- NpZrO4 in I41/amd: DFT-HSE06 magnetic moment 0.00 μB per atom
- GdFe3Si2 in P6/mmm: DFT-r2SCAN magnetic moment 0.00 μB per atom
- CaSiP₂ in I4̄2d, #122: DFT-r2SCAN magnetic moment 0.00 μB per atom
- LiMnGa₂O₄(OH)₆ in P31m, #157: DFT-r2SCAN magnetic moment 0.00 μB per atom